Calculated properties

bare C54-phase TiSi2(001), surface Ti atom (bonded to 8 Si, and to I and Ti of the adsorbate; level with the adsorbate-free surface's top heavy atom; one of 2 alike) beside intact adsorbed TiI4, θ = 0.64 nm⁻² by r2SCAN ΔSCF on r2SCAN+rVV10 geometries (remark: its lab check passed, but had no case like this; the thin slab distorts; the surface is metastable, as it has a lower form; partly dissociated, with a bond stretched by over 18%) -> ΔE_B(Ti 2p3/2) relative to the substrate line 0.56 eV, ΔBE_initial(Ti 2p3/2) vs. substrate peak 0.84 eV, Ti 2p3/2 final-state shift vs. the substrate line -0.28 eV
clean anatase TiO2(101), surface Ti atom (bonded to 5 O, and to Cl of the adsorbate; 0.8 Å below the adsorbate-free surface's top heavy atom) beside intact adsorbed Cl2, θ = 0.86 nm⁻² by HSE06 ΔSCF on r2SCAN+rVV10 geometries (remark: its lab check passed, but had no case like this; less sure for a transition metal in a compound) -> ΔE_B(Ti 2p3/2) relative to the substrate line -0.16 eV